Simulation summary

At the r2SCAN on r2SCAN+rVV10 geometries level, the adsorbed product of the step N-MoCl4* + N2H4 → N-MoCl3(NHNH2)* + HCl (earlier: MoCl5 binds at N-H and loses Cl as HCl) on β-Si3N4(0001) (6.0 NH2/nm², 6.0 NH/nm²) (coverage 0.67 per nm²) (remark: the product may have lower forms) shows a change in vacuum level on adsorption (after minus before) of 1.46 eV.
At the transition-state theory on r2SCAN+rVV10 level, the reaction aniline → NHPh* + H* (by N-H scission, on the surface's metal atoms) on W(110) + (2×1)-O(3-fold hollow) at θ = 1/2 (1.13 nm² cell, gas at 10 Pa) (remark: this method missed its lab check on sticking probabilities; with estimated vibrations) shows an Arrhenius activation energy at 250 °C, relative to the adsorbed state of 0.93 eV, a log10 of the pre-exponential factor for the reaction from the adsorbed state in s⁻¹ at 250 °C of 12.8, a log10 of the rate constant from the adsorbed state in s⁻¹ at 250 °C of 3.8, a log10(k_−1/s⁻¹) for the reverse step at 250 °C of -2.4 and a decadic logarithm of the reaction probability per incident molecule at 250 °C of -2.4.
According to r2SCAN meta-GGA, the antiphase boundary on (110) in cubic GaP [F-43m, No. 216] (after sliding sideways from the ideal structure, with 2×10²⁰ free holes per cm³) has an excess volume per unit fault area, ΔV/A of 0.01 Å.
According to DFT (PBEsol), Hf0.5Zr0.5O2:Ga (Pca2₁, 6.25% cation-site substitution, 1.56% of O sites vacant for charge balance) (stress-free, one quasi-random Hf15Zr15Ga2O63 cell, uniform polarization reversal through the tetragonal structure) (remark: not checked against measurements; the tetragonal structure is distorted) has a switching barrier Eb of 43.1 meV per formula unit, an energy difference between the reversed and initial states at fixed dopant positions of 32.4 meV per formula unit and a ferroelectric polarization Ps along c, half of the total reversal 2P_s of 45.6 μC/cm2.
According to ωB97M-V//ωB97X-D3(BJ), the reactant adduct of the vapor-phase abstraction step ZnCl2 + H → ZnCl + HCl (doublet) (remark: not checked against measurements) has a ΔH(298 K) relative to separated reactants of -1.3 kJ mol⁻¹.
According to r2SCAN-D4//ωB97X-D3(BJ), gaseous CHBr (name: bromomethylene) (remark: a ground state's spin is unsure) has a ΔE(singlet → triplet) excluding zero-point energy of 0.00 eV.
According to DFT (PBEsol), layered hexagonal (held flat) Al0.83Sc0.17N with In on 2.08% of the cation sites (stress-free, one quasi-random Al39Sc8InN48 cell) (remark: not checked against measurements) has a ΔE vs. wurtzite (B4) of 120.3 meV per formula unit.
According to r2SCAN meta-GGA, antimony interstitial in hydrogenated silicon nitride glass (SiN:H), 20 at.% hydrogen (charge +3, mean over cells' lowest sites) (remark: the glass is a bond-switching model; the guest binds to a flaw of the glass in some cells) has a Bader charge of Sb of 1.71 e and a net spin magnetization of 0 μB.